When a-In-Ga-Zn-O (In:Ga:Zn = 4:1:1) containing an H_i defect (174-atom supercell, sample 2, EF at the CBM, referenced to ½H2) is calculated with r2SCAN (remark: a learned potential made the glass; the activation energy is too high, to judge by measurements), the lowest formation energy plus long-range migration barrier (charge +1) is -0.16 eV. When a-In-Ga-Zn-O (In:Ga:Zn = 3:2:1) containing an H_i defect (174-atom supercell, sample 1, EF at the CBM, referenced to ½H2) is calculated with HSE06 (relaxed in HSE06) (remark: a learned potential made the glass; the activation energy is too high, to judge by measurements), the lowest formation energy plus long-range migration barrier (charge +1) is 0.15 eV. We ran HSE06 (relaxed in HSE06) on H_i in a-In-Zn-O (In:Zn = 1:3) (153-atom supercell, sample 4, EF at the CBM, referenced to ½H2) (remark: a learned potential made the glass; the activation energy is too high, to judge by measurements) and found that its lowest formation energy plus long-range migration barrier (charge +1) is 0.17 eV.